Formula & System & Theory & Remark & Binding energy offset of the ruthenium 3d5/2 photoemission peak from the substrate's own peak [eV] \\
\hline
clean RuAl(110) slab & surface Ru atom (bonded to 6 Al and 4 Ru, and to Sn of the adsorbate; level with the adsorbate-free surface's top heavy atom) beside reacted Sn(NMe2)4 (split into C6H18N3Sn (on Al and Ru) and C2H6N (on Al and Ru)), adsorbed at a surface density of 1.00 × 10¹⁴ per cm² & RPBE ΔSCF on r2SCAN+rVV10 geometries & its lab check passed, but had no case like this; other products may be lower & 0.11 \\